Simulation summary

* tetragonal Zn5Cu3 (space group P4/mmm, tetragonal): r2SCAN+D3(BJ) calculated band gap Eg 0.00 eV
* monoclinic In2AlAs2Bi (space group Cm, monoclinic): r2SCAN+D3(BJ) calculated band gap Eg 0.00 eV
* rhombohedral SrMgS2O8 (space group R-3, rhombohedral), biaxially strained by +1.5% in the (0001) plane: DFT (r2SCAN) calculated band gap Eg 6.95 eV
* orthorhombic ScGe (space group Cmcm, orthorhombic), biaxially strained by -0.8% in the (001) plane: DFT-PBEsol calculated band gap Eg 0.00 eV
* cubic Ti6GaSb (space group Pm-3, cubic): WC calculated band gap Eg 0.00 eV
* trigonal HfSnS4 (space group P3m1, trigonal), biaxially strained by +1.5% in the (0001) plane: PBE0-1/3 calculated band gap Eg 3.21 eV
* monoclinic Ca2Pb3O8 (space group C2/m, monoclinic): HLE17 calculated band gap Eg 1.74 eV
* HfRu2Ga (space group P4/mmm): mBEEF calculated band gap Eg 0.00 eV